Simulation summary

NaCl (110) covered by Ti3Al (0001) by r2SCAN+rVV10 (remark: this method failed a lab check: work of separation) => separation work 0.814 J m⁻²
hexagonal MoS2 (0001) covered by MnTe (0001) by r2SCAN+rVV10 => separation work 0.206 J m⁻², minimum interfacial distance 3.68 Å, interfacial dipole shift -0.211 eV
t-HfO2 (001) covered by Ge (100) by r2SCAN+rVV10 => separation work 0.921 J m⁻², minimum interfacial distance 1.93 Å, interfacial dipole shift 0.223 eV
a-Al0.5Si0.5N1.17/GaN interface by r²SCAN (remark: a learned potential made the glass) => gate insulator density ρ_ins 2.80 g cm⁻³, high-frequency dielectric constant of the insulator 3.96
Zn2PN3 (100) covered by WSe2 (0001) by r2SCAN+rVV10 => separation work 0.447 J m⁻², minimum interfacial distance 2.99 Å, interfacial dipole shift -0.402 eV
CaCrO4 (110) covered by ZnO (10-10) by r2SCAN+rVV10 => separation work 0.701 J m⁻², minimum interfacial distance 2.00 Å, interfacial dipole shift 0.0882 eV
Pca21 HfO2(110) on R-3m KPrS2(10-14) by r2SCAN+rVV10 => separation work 0.985 J m⁻², minimum interfacial distance 2.31 Å, interfacial dipole shift -0.252 eV
Nb3N2 in P63/mmc by r2SCAN+rVV10 => E_form -1.07 eV/atom
P4/nmm LiOH(001) on Fm-3m Na2Te(110) by r2SCAN+rVV10 => separation work 0.331 J m⁻², minimum interfacial distance 2.25 Å, interfacial dipole shift -1.54 eV
KF (100)/La2Si2O7 (011) heterojunction by r2SCAN+rVV10 with HSE06 band edges => valence band offset ΔE_v (positive if lower in La2Si2O7) -2.77 eV, conduction band offset ΔE_c (positive if lower in La2Si2O7) -1.32 eV
TiO2 (112) [I41/amd]/t-HfO2 (100) heterojunction by r2SCAN+rVV10 with HSE06 band edges => valence band offset ΔE_v (positive if lower in HfO2) -0.595 eV, conduction band offset ΔE_c (positive if lower in HfO2) -3.31 eV
SiB3 (010) covered by YNi2 (110) by r2SCAN+rVV10 => minimum interfacial distance 2.02 Å
GeAsSe (001) covered by RbCl (100) by r2SCAN+rVV10 => separation work 0.210 J m⁻², minimum interfacial distance 3.40 Å, interfacial dipole shift -0.371 eV
BeGeN2 in Pna21 by r²SCAN => average volume per atom 9.2 A^3/atom
Si (110)/cubic LaAlO3 (110) heterojunction, coincidence cell 2 by r2SCAN+rVV10 with HSE06 band edges => valence band offset ΔE_v (positive if lower in LaAlO3) 4.24 eV, conduction band offset ΔE_c (positive if lower in LaAlO3) 0.488 eV [observed: the interface of LaAlO3 with Si: conduction band offset 2.4 eV (LaAlO3's edge is the higher); the interface of Si with LaAlO3 (amorphous): valence band offset 3.2 eV (Si's edge is the higher)]
Ti6ZnAl in Fm-3m by r²SCAN => E_form -0.20 eV/atom